Formula & Space group & Case & Theory & Remark & ΔE_f [eV] \\
\hline
ordered HgSn₀.₅Ge₀.₅As₂ & I-4 & neutral Hg_As center, supercell size: 32 atoms, reference: pure elements & DFT-HSE06 & doubtful: it includes the strain energy of another functional's geometry & 1.21 \\
YAu8Al4 & P-1 & neutral Y-on-Au antisite (next to 4 Al, 5 Au and 1 Y), 26-atom cell, from the pure elements & DFT-PBEsol & - & -1.46 \\
Ca4Mg3 & R-3 & neutral Ca interstitial, 28-atom cell, Ca-rich & DFT-HSE06 & doubtful: it includes the strain energy of another functional's geometry & 1.40 \\
Ti₃Ta₂NbRu₆ & P4mm & neutral v_Ru center (next to 2 Nb and 6 Ti), supercell size: 24 atoms, reference: pure elements & AM05 & doubtful: it includes the strain energy of another functional's geometry & 2.01 \\